{"compound": "hydroxyl-covered monoclinic HfO2(001) with a bridging OH density of 7.6 × 10¹⁴ cm⁻²", "system": "F atom (bonded to Si, and to Hf of the surface) of intact adsorbed SiF4, adsorbed at a surface density of 0.95 × 10¹⁴ per cm²", "method": "HSE06 ΔSCF on r2SCAN+rVV10 geometries", "remark": "not checked against measurements", "core-level F 1s binding-energy shift (relative to F bonded to Si in gaseous SiF4) [eV]": -3.92}
{"compound": "clean rutile TiO2(110)", "system": "F atom (in F4Mo; bonded to Mo; F-Mo 1.91 Å) of reacted MoF6 (split into F4MoO (with O from the slab, on O and Ti) and 2 × F (on Ti)), adsorbed at a surface density of 0.87 × 10¹⁴ per cm²", "method": "PBEsol ΔSCF on r2SCAN+rVV10 geometries", "remark": "not checked against measurements; other products may be lower", "core-level F 1s binding-energy shift (relative to F bonded to Mo in gaseous MoF6) [eV]": -4.10}